DFT results

tetragonal Nb2Ru5GaB2 [P4/mbm]; DFT (r2SCAN); ρλ along the worst axis: 39.6 ×10⁻¹⁶ Ω m²